Calculated properties

saddle point for the gas-phase CrO₂Cl₂ + H₂O₂ → CrO₂(OOH)Cl + HCl protonolysis reaction, singlet path
functional: ωB97X-D3(BJ)
distance between the Cr and Cl atoms of the bond being broken: 2.77 Å
Mayer bond order (MBO) of the Cr–Cl bond being broken: 0.43
distance between the H and O atoms of the bond being broken: 1.10 Å
Mayer bond order (MBO) of the H–O bond being broken: 0.62
Cr-O distance (forming bond): 1.97 Å
Cr–O Mayer bond order (forming bond): 0.83